Computed values

At the DFT (PBEsol) level, InRh₆Ir (P4/mmm) shows an elastic constant C44 of 148.4 GPa, a Poisson's ratio (Hill average) of 0.280, a longitudinal speed of sound in a polycrystal of 5.721 km/s, a transverse speed of sound in a polycrystal of 3.161 km/s and an elastic Debye temperature of 432.7 K. According to MACE-MPA-0 (machine-learned potential), AgCu₃ (Pmmn) has an energy of formation of 0.08 eV per atom.